DFT results

monoclinic Al7GaN8 [Cm], substitutional C impurity at the Al site, ordered-alloy cell, site 4b, N coordination number 4, mean interatomic distance to these N atoms 1.89 Å | DFT (r2SCAN) | on-site magnetic moment of C in the -2 charge state, integrated over the PAW sphere 0.43 Bohr magnetons